Computed values

With r2SCAN+rVV10 with HSE06 band edges, we obtain for tetragonal BaTiO3(100) with an orthorhombic FeP2(101) overlayer a band offset VBM(FeP2) − VBM(BaTiO3) of 1.98 eV and a band offset CBM(FeP2) − CBM(BaTiO3) of 0.31 eV.
With r2SCAN+rVV10 with HSE06 band edges, we obtain for Pnma SrCO3(100) on Pna21 CdP2(100) a band offset VBM(SrCO3) − VBM(CdP2) of -2.82 eV and a band offset CBM(SrCO3) − CBM(CdP2) of 1.46 eV.